Calculated properties

With r²SCAN, we obtain for the (010) surface of Zr2CoSi2 (C2/m) (3.8 Å film) an average nearest-neighbor distance of 2.409 angstrom, a film thickness measured between the outermost atomic centers of 2.557 angstrom and a closest atom–atom distance of 2.252 angstrom.
With r²SCAN, we obtain for the (100) surface of MgMnGe (P4/nmm) (3.8 Å film) a total magnetic moment per atom of 1.21 μB/atom.
Calculations on P(Te) (site 5 of 6) in a sheet of Bi₂SbGaTe₆ (on 1 of 12 sublattice sites) with HSE06 (remark: doubtful: the cells may differ in a second way, such as a distortion that only some of them made, so their differences needn't come from the stated change) yield a theoretical largest spacing between adjacent energy levels near the Fermi level of 0.861 eV.
Calculations on Sn₆Ni₄Y(001) surface (I4̄2m) (13.9 Å slab) with r²SCAN yield a work function Φ of 4.52 eV.